LDA run on Ni2RhFe (space group Pmm2), on the lattice of FeCoNi2 finished: electronic DOS in a window of about ±0.2 eV centered on the Fermi energy = 1.137 states/eV per atom, spin polarisation near the Fermi level = -7.53 %, largest single-site spin moment (m_max) = 2.640 μB
r2SCAN run on TiPbBa2O6 (space group Pmm2) finished: electron effective mass m* = 0.29 mₑ
r2SCAN run on Ag5PS4Cl2 (space group Amm2) (remark: doubtful) finished: harmonic mean of the directional hole effective masses = 1.352 mₑ
PBEsol run on Ga3PBi2 (space group Imm2) finished: density = 6.679 g/cc, average nearest-neighbor distance = 2.489 Å, unit-cell edge length a = 4.241 Å, b lattice parameter = 12.77 Å, unit-cell parameter c = 6.041 Å, mean bond length between the Bi site and its 4 nearest neighbours = 2.719 Å
MACE-MPA-0 (machine-learned potential) run on CrLi2O2 (space group P-3m1) (remark: without LO-TO splitting) finished: maximum zone-center phonon frequency (no LO-TO splitting) = 570 cm⁻¹
PBE run on AsSbSeTe2, sheet finished: average nearest-neighbor distance = 2.902 Å, geometric thickness (center to center of the outermost atoms) = 6.869 Å, unit-cell edge length a = 4.097 Å, mean bond length between the As site and its 6 nearest neighbours = 2.863 Å
PW91 run on gadolinium cuprate (space group I4/mmm), on the lattice of Pr2CuO4 finished: largest single-site spin moment (m_max) = 6.883 μB
LDA run on SnPbSTe (space group C2/m), +1% uniaxial strain along [010] finished: strain energy E_s = 0.528 meV atom⁻¹, uniaxial stress (+ tensile, − compressive) = 0.617 GPa